DFT results

Q: What does r²SCAN+D3(BJ) give for SnPt3Se8 (C2/m) (+3.38% shear, axes [010] and [100])?
A: The strain-induced change in total energy is 1.042 meV/atom and the σ_shear is 0.432 GPa.

Task: estimate the r²SCAN result for ordered Hf0.75Zr0.25O2 (I-42m) (+1% isotropic strain within the (001) plane).
Answer: average volume per atom 11.3 Å^3/atom

Q: What does PET-OMat-S (machine-learned potential) give for MnCoCl3I (P1) (remark: not the ground state)?
A: The heat of formation is -0.85 eV atom⁻¹.

Task: estimate the GGA-PBEsol result for ZnSiPBi (Cc) (remark: without LO-TO splitting).
Answer: maximum zone-center phonon frequency (no LO-TO splitting) 447 1/cm

Task: estimate the rVV10 result for HfWSeTe3 (Pm).
Answer: heat of formation -0.35 eV atom⁻¹

Q: What does rev-vdW-DF2 give for PICl6 (P-421m) (under 8 GPa pressure)?
A: The absorption edge at α = 10 μm⁻¹ is 2.827 eV, the reflectivity at 589 nm is 19.98 %, the real refractive index (589 nm) is 2.617, the 589 nm extinction coefficient is 0.000, the real refractive index (193 nm) is 2.071 and the 193 nm extinction coefficient is 0.768.

Task: estimate the r²SCAN+rVV10 result for zirconium disulphide (P63mc).
Answer: CBM effective mass 0.71 m_0

Q: What does SOGGA11 give for Sr2LaMn2O7 (I4mm) (without spin polarization) (remark: doubtful: it includes the strain energy of another functional's geometry)?
A: The E − EFM (FM-initialized reference) is 911.4 meV per Mn atom.